single ruthenium adatom at the In-substituted A step (square microfacet) of Ru(0001), In in every third edge site by transition-state theory on r²SCAN+rVV10 with PBEsol's prefactor (remark: this method missed its lab check on barriers; the adatom is metastable, as it's lower once it enters or rearranges the surface; the slab's magnetism may be an artefact; the added element's arrangement is assumed) => hopping rate per path for step descent at 25 °C 0.075 s⁻¹, hopping rate per path for step descent at 100 °C 44 s⁻¹, hopping rate per path for step descent at 250 °C 63000 s⁻¹, hopping rate per path for step descent at 400 °C 3.5e+06 s⁻¹
a single Cu adatom at a close-packed step of Rh(100) by transition-state theory on PBEsol (remark: the same calculation in r2SCAN+rVV10 missed its lab check on barriers) => hopping rate per path for step descent at 25 °C 0.00041 s⁻¹, hopping rate per path for step descent at 100 °C 0.66 s⁻¹, hopping rate per path for step descent at 250 °C 3000 s⁻¹, hopping rate per path for step descent at 400 °C 320000 s⁻¹
one Co adatom at the A step of Cu(111), the step with a square microfacet by transition-state theory on RPBE with r²SCAN+rVV10's prefactor (remark: the same calculation in r2SCAN+rVV10 missed its lab check on barriers) => hopping rate per path for step descent at 25 °C 280 s⁻¹, hopping rate per path for step descent at 100 °C 28000 s⁻¹, hopping rate per path for step descent at 250 °C 5.2e+06 s⁻¹, hopping rate per path for step descent at 400 °C 9.5e+07 s⁻¹
a single Ir adatom at a close-packed step of Mo(110) by transition-state theory on PBEsol with r²SCAN+rVV10's prefactor (remark: the same calculation in r2SCAN+rVV10 missed its lab check on barriers) => hopping rate per path for step descent at 25 °C 1.5e-09 s⁻¹, hopping rate per path for step descent at 100 °C 2.4e-05 s⁻¹, hopping rate per path for step descent at 250 °C 1.5 s⁻¹, hopping rate per path for step descent at 400 °C 700 s⁻¹
single Ir adatom at a B-type step on Ir(111) with Ti in every other edge site by transition-state theory on RPBE with r²SCAN+rVV10's prefactor (remark: the same calculation in r2SCAN+rVV10 missed its lab check on barriers; the adatom is metastable, as it's lower once it enters or rearranges the surface; the added element's arrangement is assumed) => hopping rate per path for step descent at 25 °C 330 s⁻¹, hopping rate per path for step descent at 100 °C 31000 s⁻¹, hopping rate per path for step descent at 250 °C 5.4e+06 s⁻¹, hopping rate per path for step descent at 400 °C 9.4e+07 s⁻¹